Formula  Space group  Case  Theory  Remark  Result
monoclinic ZnInCd<sub>3</sub>  Cm  -  DFT (r2SCAN)  -  lowest Γ-point phonon frequency excluding acoustic modes (imaginary reported as negative) 44.69 cm^-1
orthorhombic InGa<sub>6</sub>As<sub>5</sub>Sb<sub>2</sub>  Imm2  -  DFT (r2SCAN)  -  E<sub>f</sub> -0.3 eV atom⁻¹
tetragonal ReAlSi  P4/nmm  -  r²SCAN-L  -  E<sub>f</sub> -0.4 eV atom⁻¹
CdZn2S3  P3m1  at 1.5 GPa  GW (G₀W₀@HSE06)  -  calculated band-gap energy 3.1 eV
rhombohedral ordered Mg<sub>0.6</sub>Zn<sub>0.4</sub>O  R-3m  -  revTPSS  -  average electron effective mass 0.28 m₀
rocksalt TiC  Fm-3m  -1% axial strain in the [111] direction  DFT-PBEsol  -  lowest Γ-point phonon frequency excluding acoustic modes (imaginary reported as negative) 537.3 cm^-1
trigonal Lu<sub>2</sub>O<sub>2</sub>Te  P-3m1  (10-10)-plane biaxial strain: +1%, cell clamped out of plane  hybrid DFT (HSE06)  -  ⟨d<sub>NN</sub>⟩ 2.405 Å; min. Lu–1NN distance 2.228 Å; maximum first-shell bond length around lutetium 2.286 Å
rhombohedral WTi<sub>2</sub>TaC<sub>4</sub>  R3m  -  MACE-MPA-0 (machine-learned potential)  -  polycrystalline shear modulus in the Voigt-Reuss-Hill approximation 191.3 GPa; E<sub>Hill</sub> 478.6 GPa; C11 560.5 GPa; C12 177.4 GPa; C13 218.3 GPa; C33 531.1 GPa
rhombohedral TaIrNiAl  R3m  -  hybrid DFT (HSE06)  -  V/N 14 Å³/atom
cubic Li<sub>3</sub>In  Fm-3m  pressurized to 3 GPa  DFT-PBEsol  -  DOS within ~0.2 eV of E<sub>F</sub> 0.371 states/eV per atom; average Fermi velocity 8.808 10⁵ m/s
Cd3ZnSTe3  P3m1  -  DFT (r2SCAN)  -  average electron effective mass 0.12 m₀
tetragonal RhAg<sub>2</sub>  I4/mmm  -  hybrid DFT (HSE06)  -  lowest Γ-point phonon frequency excluding acoustic modes (imaginary reported as negative) 90.58 cm^-1
Hf3PtZn2  P-3m1  -  PET-OMat-S (machine-learned potential)  without LO-TO splitting  highest phonon wavenumber at q = 0 (without LO–TO splitting) 192 cm^-1
monoclinic Ag<sub>3</sub>PdNi  P2/m  pressurized to 16 GPa  EAM (force field)  -  lowest Γ-point phonon frequency excluding acoustic modes (imaginary reported as negative) 56.84 cm^-1
trigonal TiPtS<sub>3</sub>Se  P3m1  (0001)-plane biaxial strain: +1.6%, cell clamped out of plane  DFT (LDA)  -  DOS within ~0.2 eV of E<sub>F</sub> 0.352 states/eV per atom; strain energy E<sub>s</sub> 5.353 meV atom⁻¹; average of the two in-plane principal stresses (tension taken as positive) 3.001 GPa
cubic CoGe<sub>2</sub>  Fm-3m  -  DFT (r2SCAN)  -  K<sub>0</sub> 138 GPa